First-principles data

With r²SCAN+D3(BJ), we obtain for zirconium(IV) chloride in I-42m, no. 121 (remark: without LO-TO splitting) a highest-frequency Γ mode without LO–TO splitting of 406 cm⁻¹.
With SevenNet-0 (machine-learned potential), we obtain for K2Ag2ThS4 in C2/m, no. 12 (+0.8% uniaxial strain along [100]) a ΔE vs. the undeformed cell of 0.262 meV/atom and a uniaxial tensile stress (negative in compression) of 0.408 GPa.